MnP-type RhAs, uniaxially strained by +0.8% along [001] by PET-OMAD-S (machine-learned potential) -> energy relative to the unstrained cell 0.420 meV/atom, uniaxial stress, positive in tension 1.118 GPa
W in Pm-3n, -1% uniaxial strain along [110] by DFT-r2SCAN -> energy relative to the unstrained cell 1.745 meV/atom, uniaxial stress, positive in tension -3.395 GPa